Computed values

Compound & System & Theory & Remark & Result \\
\hline
low-cristobalite SiO2 (101) facet terminated by single silanols at 4.9/nm² & surface O atom (bonded to H and Si, and to Hf of the adsorbate; level with the adsorbate-free surface's top heavy atom) beside the adsorbed product of the step O-HfCl3* + AcOH → O-HfCl2(OAc)* + HCl (earlier: HfCl4 binds at O-H and loses Cl as HCl), coverage 0.61 per nm² & PBEsol ΔSCF on r2SCAN+rVV10 geometries & its lab check passed, but had no case like this; the product may have lower forms & O 1s BE (vs. E_vac of the adsorbate-free surface, one-point calibration to experiment) 539.41 eV; O 1s BE shift from the substrate signal 1.47 eV \\
(0001)-oriented α-Al2O3 with its surface hydroxylated to 15.3 bridging OH per nm² & O atom (in a molecule with no bond to the surface; bonded to H and P; donating an H bond to O; one of 2 alike) of intact adsorbed BuPO3H2, coverage 0.73 per nm² & HSE06 ΔSCF on r2SCAN+rVV10 geometries & its lab check passed, but had no case like this & O 1s BE (vs. E_vac of the adsorbate-free surface, one-point calibration to experiment) 536.74 eV; O 1s BE shift from the substrate signal 2.58 eV \\
clean (-111) face of HfO2 in the monoclinic phase & surface O atom (bonded to 2 Hf, and to C of the adsorbate; level with the adsorbate-free surface's top heavy atom) beside intact adsorbed EtCOOH, coverage 0.76 per nm² & r2SCAN ΔSCF on r2SCAN+rVV10 geometries & its lab check passed, but had no case like this; at best metastable, as a reacted form is lower; a bond of the surface opens & O 1s BE (vs. E_vac of the adsorbate-free surface, one-point calibration to experiment) 536.79 eV; O 1s BE shift from the substrate signal 1.31 eV; O 1s BE shift from the substrate line (initial-state part only) 0.68 eV; final-state (screening) contribution to the O 1s binding energy shift from the substrate line 0.63 eV \\